First-principles data

| Formula | Symmetry | System | Functional | Remark | Result |
|---|---|---|---|---|---|
| (100)-oriented NaZnAs surface | P4/nmm | 10.3 Å film | GGA-PBEsol | - | electron affinity 3.5 eV |
| GeSb2Se4 | R3m | Bi atom occupying a Se lattice site (next to 3 Ge), 1 in 16 | rev-vdW-DF2 | - | lattice constant a 4.049 Å; lattice constant c 38.78 Å; mean distance from the doped site to its 3 nearest neighbours 2.859 Å; change in volume per atom 0.929 % |
| Sc2Ge2Te5 | P-3m1 | neutral Te monovacancy (next to 3 Ge and 3 Sc), 36-atom cell, from the pure elements | PET-OMAD-S (machine-learned potential) | doubtful: it includes the strain energy of another functional's geometry | defect formation energy 2.3 eV |
| (110)-oriented AgPS3 surface | C2/m | 5.7 Å film | PBE+D3 | - | ionization energy 5.7 eV |
| (100)-oriented BiCuSeO surface | P4/nmm | 3.9 Å film | PW91 | - | theoretical smallest direct gap 0.538 eV |
| (111)-oriented fluorite-type NiSi2 surface | - | 18.7 Å film | GGA-PBEsol | - | density of states within about 0.2 eV of the Fermi level 0.313 states/eV per atom |
| NiSbSe4 | P2/m | - | GGA-PBEsol | - | density of states within about 0.4 eV of the Fermi level 0.478 states/eV per atom |
| ordered Ta0.6Nb0.4 | C2/m | Pb atom occupying a Ta lattice site (site 2 of 2), 1 in 15 | LDA | - | density of states within about 0.4 eV of the Fermi level 1.053 states/eV per atom |
| GeSe | - | two-dimensional crystal | GGA-PBE | - | mean electron mass 0.20 m_e |
| (100)-oriented Cu2Sb-type MnAlGe surface | - | 3.8 Å film | GGA-PBEsol | - | work function 4.5 eV |
| SnGeSeTe | R3m | (11-20) surface, 4.2 Å film | r²SCAN | - | ionization energy 4.9 eV |
| NiO | R-3m | Cr atom occupying a Ni lattice site, 1 in 14 | GGA-PBEsol | doubtful: the moment doesn't fit the electron count, so bands are partly filled on this k-mesh | net spin moment of the cell 1.767 μB; largest spin moment on one atom 2.753 μB |